DFT results

1. D022 TiAl3 (space group I4/mmm), (100) surface, 7.6 Å film: PBE mean density of states in a window of roughly ±0.2 eV centred on EF 0.735 states/eV per atom
2. AlB2Re2 (space group Cmmm, No. 65), (110) facet, 5.9 Å film: PBEsol mean density of states in a window of roughly ±0.2 eV centred on EF 0.806 states/eV per atom
3. ordered W0.5Mo0.5Te2 (space group Pmn21, No. 31), freestanding sheet, 2 layers: optB86b-vdW mean density of states in a window of roughly ±0.2 eV centred on EF 0.231 states/eV per atom
4. B2 CaCd, (110) facet, 10.7 Å film: RPBE (remark: doubtful) mean density of states in a window of roughly ±0.2 eV centred on EF 0.751 states/eV per atom
5. Pd (space group Fm-3m), (111) surface, 11.4 Å film: PBE mean density of states in a window of roughly ±0.2 eV centred on EF 2.312 states/eV per atom
6. Mo (space group Im-3m), (111) surface, 6.3 Å film: SCAN mean density of states in a window of roughly ±0.2 eV centred on EF 0.985 states/eV per atom
7. HfSeTe (space group P3m1): PBE+D3(BJ) mean density of states in a window of roughly ±0.2 eV centred on EF 0.225 states/eV per atom, mean magnitude of the group velocity on the Fermi surface 4.120 10⁵ m/s
8. Fe2O3 (space group R-3c, No. 167), (0001) facet, 4.4 Å film: PBEsol (remark: doubtful) mean density of states in a window of roughly ±0.2 eV centred on EF 0.821 states/eV per atom, spin polarization around the Fermi energy 26.35 %, maximum site-projected spin moment 2.404 Bohr magnetons
9. HfSi4V (space group Amm2, No. 38), (010) facet, 8.9 Å film: r2SCAN mean density of states in a window of roughly ±0.2 eV centred on EF 0.455 states/eV per atom
10. GeSiW, (110)-oriented slab, about 9 Å thick, with Sn for the outermost Ge: rSCAN mean density of states in a window of roughly ±0.2 eV centred on EF 0.656 states/eV per atom
11. AgAlCo (space group P3m1, No. 156): PBEsol mean density of states in a window of roughly ±0.2 eV centred on EF 0.797 states/eV per atom, mean magnitude of the group velocity on the Fermi surface 2.954 10⁵ m/s, spin polarization around the Fermi energy -50.60 %, maximum site-projected spin moment 1.145 Bohr magnetons
12. rock-salt HfN (space group Fm-3m), (001) surface, 13.6 Å film: PBEsol mean density of states in a window of roughly ±0.2 eV centred on EF 0.264 states/eV per atom
13. C3Ti2V (space group Immm, No. 71), (001) facet, 18.0 Å film: r2SCAN mean density of states in a window of roughly ±0.2 eV centred on EF 0.312 states/eV per atom
14. Al2CoCu, (110)-oriented slab, about 10 Å thick, with Sn for the outermost Al: PBE mean density of states in a window of roughly ±0.2 eV centred on EF 0.543 states/eV per atom
15. C38-type AlGeMn, (001) facet, 11.7 Å film: LDA mean density of states in a window of roughly ±0.2 eV centred on EF 0.712 states/eV per atom, spin polarization around the Fermi energy -29.36 %, maximum site-projected spin moment 1.823 Bohr magnetons
16. As2CaPd2, (100)-oriented slab, about 9 Å thick (on the ordered crystal's own axes), with Ge for the outermost As: PBEsol (remark: doubtful) mean density of states in a window of roughly ±0.2 eV centred on EF 0.542 states/eV per atom
17. AuPd (space group R-3m, No. 166), (11-20) facet, 7.1 Å film: PBE mean density of states in a window of roughly ±0.2 eV centred on EF 0.668 states/eV per atom
18. AgCuAl2 (space group R3m), (11-20) surface, 7.2 Å film: PBE mean density of states in a window of roughly ±0.2 eV centred on EF 0.331 states/eV per atom
19. Ga4NiZn (space group C2/m, No. 12): PBEsol mean density of states in a window of roughly ±0.2 eV centred on EF 0.315 states/eV per atom
20. CoGe, (100)-oriented slab, about 11 Å thick, with Pt for the outermost Co: r2SCAN mean density of states in a window of roughly ±0.2 eV centred on EF 0.482 states/eV per atom
21. CoFe2Mn (space group P4/mmm, No. 123), (110) facet, 7.8 Å film: PBEsol mean density of states in a window of roughly ±0.2 eV centred on EF 1.260 states/eV per atom, spin polarization around the Fermi energy 5.31 %, maximum site-projected spin moment 2.516 Bohr magnetons
22. CoCu (space group P-6m2, No. 187), (11-20) facet, 6.2 Å film: PBE mean density of states in a window of roughly ±0.2 eV centred on EF 1.099 states/eV per atom, spin polarization around the Fermi energy -72.26 %, maximum site-projected spin moment 1.882 Bohr magnetons
23. GaAl3As4 (space group P-3m1): PBEsol mean density of states in a window of roughly ±0.2 eV centred on EF 0.297 states/eV per atom
24. Re2Ta (space group I4/mmm, No. 139), (110) facet, 4.5 Å film: PBEsol mean density of states in a window of roughly ±0.2 eV centred on EF 0.821 states/eV per atom